Computed values

With r2SCAN+rVV10, we obtain for FrKSb3 (Fmmm) an interband imaginary permittivity ε″ at 3 eV of 5.8 and an interband imaginary permittivity ε″ at 5 eV of 7.0.

With r2SCAN+rVV10, we obtain for La4Sb2TeS (Imma) a formation enthalpy of -1.81 eV atom⁻¹.

Calculations on ReLiRbBr6 (No. 163) with r2SCAN+rVV10 yield a m_e* in the ab plane of 6.8 m_e and a conduction-band effective mass along c of 21 m_e.

With r2SCAN+rVV10, we obtain for PbSeCl (C2/m) a conduction-band effective mass of 0.81 m_e.